| Formula | Theory | Remark | Result |
|---|---|---|---|
| Ta on AlP(110) | r²SCAN | - | areal energy density of the interface 0.736 J m-2 |
| orthorhombic perovskite yttrium scandate (110)/orthorhombic iron diphosphide (001), fit 2 | r2SCAN+rVV10 with HSE06 band edges | - | VBO (film − the substrate) -2.85 eV; CBO (film − the substrate) 1.84 eV |
| P63/mmc Pt2B(0001) on P-3m1 SnSe2(0001) | r2SCAN+rVV10 with HSE06 band edges | this method failed a lab check: a barrier's change between two metals on one substrate | E_c − E_F at the interface 0.130 eV; E_F − E_v at the interface 1.14 eV |
| tetragonal tantalum dioxide (110) deposited on tetragonal germanium dioxide (100) | r2SCAN+rVV10 with HSE06 band edges | this method failed a lab check: a barrier's change between two metals on one substrate | E_c − E_F at the interface -0.508 eV; E_F − E_v at the interface 4.26 eV |